Simulation summary

Calculations on Lu2Cu2SrPbS6 (space group Amm2) with PBEsol yield a mean electron effective mass of 0.62 m_e. Calculations on Al7As4Sb3 (space group R3) (+2.4% uniaxial strain along [0001], other dimensions held) with LDA (remark: doubtful) yield a mean electron effective mass of 0.09 m_e. Calculations on Ca2AuO2Cl (space group R-3m) (-1% isotropic strain within the (0001) plane) with PBEsol yield a mean electron effective mass of 0.53 m_e. Calculations on Li3AgH4Se4 (space group P2) with LDA yield a mean electron effective mass of 0.32 m_e. With PBEsol, we obtain for Cd2Hg3ZnS6 (space group Cm) (remark: doubtful: the gap is so narrow that the bands may be inverted) a mean electron effective mass of 0.05 m_e. With mBEEF, we obtain for C26H8Br2F14N2O4 (space group P-1) (external pressure of 0.5 GPa) (remark: doubtful) a mean electron effective mass of 2.33 m_e. With WC, we obtain for Li4CoSn2S7 (space group C2) (remark: doubtful: the result may owe much to the strain of another method's geometry) a mean electron effective mass of 2.80 m_e. With PBEsol, we obtain for Ba2HfS4 (space group Pbam) a mean electron effective mass of 0.49 m_e. Calculations on Ga3Al5P7As (space group R3m) (+1.5% biaxial strain in the (0001) plane) with PBEsol (remark: doubtful) yield a mean electron effective mass of 0.36 m_e. With LDA, we obtain for C38H22 (space group P2_1/c) (remark: doubtful: the k-points may have missed a band edge, or a crossing of bands) a mean electron effective mass of 3.63 m_e. Calculations on K2TaNbO6 (space group Cm) (+2% strain applied along the [001] axis) with r²SCAN+D3(BJ)-ATM (remark: doubtful) yield a mean electron effective mass of 0.62 m_e. Calculations on silver bifluoride (space group P6_3/mmc) with r2SCAN yield a mean electron effective mass of 0.57 m_e.